First-principles data

* Ag<sub>3</sub>In<sub>2</sub>P<sub>3</sub>O<sub>12</sub> (space group C2/c, no. 15): r2SCAN+rVV10 volumetric mass density 5.74 g/cm^3, formation energy with respect to competing phases -5 meV atom⁻¹, E<sub>coh</sub> per atom 4.87 eV atom⁻¹
* nickel bismuth sulfide (Ni<sub>26</sub>Bi<sub>15</sub>S<sub>16</sub>) (space group Pm, no. 6): r2SCAN+rVV10 volumetric mass density 8.58 g/cm^3, E<sub>coh</sub> per atom 4.07 eV atom⁻¹, electronic density of states at the Fermi level N(E<sub>F</sub>) 0.33 per eV per atom
* KLiGeAs2 (space group I-4m2): r²SCAN volumetric mass density 3.86 g/cm^3, formation energy with respect to competing phases 36 meV atom⁻¹, E<sub>coh</sub> per atom 2.90 eV atom⁻¹
* LaI<sub>2</sub>F (space group I4/m, no. 87): r2SCAN+rVV10 volumetric mass density 4.66 g/cm^3, formation energy with respect to competing phases 99 meV atom⁻¹, E<sub>coh</sub> per atom 4.63 eV atom⁻¹
* VTi<sub>2</sub>P<sub>3</sub>O<sub>14</sub> (space group R-3, no. 148): r2SCAN+U volumetric mass density 2.79 g/cm^3, formation energy with respect to competing phases 42 meV atom⁻¹
* intermetallic YFe<sub>3</sub> (space group R-3m, no. 166): r²SCAN volumetric mass density 6.76 g/cm^3, formation energy with respect to competing phases 29 meV atom⁻¹, E<sub>coh</sub> per atom 4.52 eV atom⁻¹, electronic density of states at the Fermi level N(E<sub>F</sub>) 0.59 per eV per atom
* Cu<sub>2</sub>K<sub>4</sub>Te<sub>2</sub>S (space group I-42m, no. 121): r²SCAN volumetric mass density 3.38 g/cm^3, formation energy with respect to competing phases 163 meV atom⁻¹, E<sub>coh</sub> per atom 2.85 eV atom⁻¹
* Mg<sub>38</sub>GeO<sub>40</sub> (space group Pm, no. 6): HSE volumetric mass density 3.67 g/cm^3, formation energy with respect to competing phases 18 meV atom⁻¹
* ordered Mg<sub>0.7</sub>Zn<sub>0.3</sub>O (space group Pmmm, no. 47): r²SCAN volumetric mass density 4.64 g/cm^3, formation energy with respect to competing phases 31 meV atom⁻¹, E<sub>coh</sub> per atom 4.78 eV atom⁻¹
* scandium zirconium carbide (Sc<sub>3</sub>Zr<sub>6</sub>C<sub>8</sub>) (space group P1, no. 1): DFT-LDA volumetric mass density 5.74 g/cm^3, formation energy with respect to competing phases 42 meV atom⁻¹, electronic density of states at the Fermi level N(E<sub>F</sub>) 0.44 per eV per atom
* MgGa2I8 (space group C2/m): r2SCAN+rVV10 volumetric mass density 4.54 g/cm^3, formation energy with respect to competing phases 6 meV atom⁻¹, E<sub>coh</sub> per atom 2.50 eV atom⁻¹
* yttrium titanium oxide (Y<sub>2</sub>Ti<sub>3</sub>O<sub>9</sub>) (space group Pnma, no. 62): r²SCAN volumetric mass density 4.71 g/cm^3, formation energy with respect to competing phases 52 meV atom⁻¹, E<sub>coh</sub> per atom 6.95 eV atom⁻¹
* scandium titanium antimonide (ScTiSb) (space group P4/nmm, no. 129): r²SCAN volumetric mass density 5.66 g/cm^3, formation energy with respect to competing phases -17 meV atom⁻¹, E<sub>coh</sub> per atom 4.57 eV atom⁻¹, electronic density of states at the Fermi level N(E<sub>F</sub>) 0.73 per eV per atom
* OsIrSbTeSeS (space group P2<sub>1</sub>, no. 4): r2SCAN+rVV10 volumetric mass density 10.72 g/cm^3, formation energy with respect to competing phases 91 meV atom⁻¹, E<sub>coh</sub> per atom 4.90 eV atom⁻¹
* CdCuLiSiSe<sub>4</sub> (space group Pc, no. 7): r2SCAN+rVV10 volumetric mass density 4.75 g/cm^3, formation energy with respect to competing phases 4 meV atom⁻¹, E<sub>coh</sub> per atom 3.54 eV atom⁻¹
* hafnium zirconium aluminum carbide (HfZr<sub>2</sub>Al<sub>12</sub>C<sub>12</sub>) (space group P3m1, no. 156): r²SCAN volumetric mass density 4.32 g/cm^3, formation energy with respect to competing phases 70 meV atom⁻¹, E<sub>coh</sub> per atom 5.98 eV atom⁻¹, electronic density of states at the Fermi level N(E<sub>F</sub>) 0.16 per eV per atom